{"compound": "rutile NbO2", "method": "PBEsol", "density of states N(E) averaged over approximately E_F ± 0.4 eV [states/eV per atom]": 0.463}
{"compound": "HfSSe", "space_group": "P63mc, #186", "method": "LDA", "density of states N(E) averaged over approximately E_F ± 0.4 eV [states/eV per atom]": 0.241}
{"compound": "intermetallic Pt2BiSn", "space_group": "P-6m2, #187", "method": "r2SCAN", "density of states N(E) averaged over approximately E_F ± 0.4 eV [states/eV per atom]": 0.382}
{"compound": "TaNbCN", "space_group": "P-6m2, #187", "system": "4:4 superlattice", "method": "PBEsol", "density of states N(E) averaged over approximately E_F ± 0.4 eV [states/eV per atom]": 0.466}